Calculated properties

Crystal & Theory & Remark & Result \\
\hline
hexagonal MoTe2(0001)/SnO2(100) heterojunction & r²SCAN+rVV10 with HSE06 band edges & - & VBO (MoTe2 − SnO2) 2.90 eV; CBO (MoTe2 − SnO2) 1.26 eV \\
Hf2PTe2 homobilayer & r²SCAN+rVV10 & - & out-of-plane interlayer stiffness 49.9 GPa/nm; interfacial shear stiffness 17.3 GPa/nm; z_min(upper-layer nuclei) − z_max(lower-layer nuclei) 3.35 Å \\
monoclinic Ga2O3(100)/InP(110), fit 2 & r²SCAN+rVV10 & - & W_sep 0.576 J m⁻²; shortest film–substrate distance 2.23 Å; interface dipole potential step ΔV 0.0313 eV \\
HfIr3(100)/YN(100) Schottky contact & r²SCAN+rVV10 with HSE06 band edges & this method failed a lab check: a barrier's change between two metals on one substrate & Φ_Bn 0.353 eV; Φ_Bp 0.711 eV \\